{"compound": "interstitial H in amorphous In-Ga-Zn oxide (In:Ga:Zn = 1:4:1)", "system": "mean over sites", "method": "HSE06 + transition-state theory with r2SCAN prefactors", "remark": "a learned potential made the glass; not checked against measurements; in r2SCAN it would probably ionise first at some sites; a larger cell would probably lower r2SCAN's barrier at some sites", "log10 of the hop rate (s⁻¹) for the lowest-barrier jump of metal-bound H to form a hydroxyl, charge state -1, 100 °C": -2.5, "log10 of the hop rate (s⁻¹) for the lowest-barrier jump of metal-bound H to form a hydroxyl, charge state -1, 250 °C": 2.0}